Calculated properties

MACE-MPA-0+D3(BJ) (machine-learned potential) run on Cd4Zn2SeS5 (P3m1) finished: elastic stiffness constant C44 = 9.90 GPa, isotropic Poisson ratio (VRH) = 0.384, polycrystalline longitudinal sound velocity = 4.039 km/s, isotropic aggregate VS = 1.752 km/s, Debye temperature derived from elastic moduli = 204.8 K